formula & symmetry & case & method & remark & result \\
\hline
CsBaN3O6 & R3 & on the lattice of CsCaN3O6 & r2SCAN+D4 & without LO-TO splitting & highest optical phonon frequency at Γ 1402 cm^-1 \\
AlB4N3P2 & R3m & - & DFT-LDA & - & calculated smallest valence-to-conduction band gap at the same k-point 1.339 eV \\
MoRh2 & Cmcm & - & HSE06 hybrid DFT & - & lowest Γ-point phonon frequency excluding acoustic modes (imaginary reported as negative) 116.7 cm^-1 \\
Sr2SnSiGe & Pm & - & HSE06 hybrid DFT & - & density of electronic states g(E) within roughly 0.4 eV on either side of the Fermi level 0.287 states/eV per atom; highest Γ-point phonon frequency of the simulation cell 352.2 cm^-1; mixing enthalpy with respect to Cmmm Sr2SnGe2 and Cmmm Sr2SnSi2 0.511 meV/atom \\
intermetallic FeIr2Rh & I-4m2 & at 6 GPa & LAK & - & net magnetization 0.94 μB per atom \\
HgZnSTe & R3m & - & MACE-MPA-0 (machine-learned potential) & - & bulk modulus 42 GPa \\
barium strontium copper antimonide BaSrCuSb2 & Cmc2_1 & - & r2SCAN meta-GGA & - & mean atomic volume 33.1 Å³ per atom \\
Nb5Ag & Cmmm & -1.5% uniaxial strain along [100] & HSE06 hybrid DFT & - & calculated band-gap energy 0.00 eV \\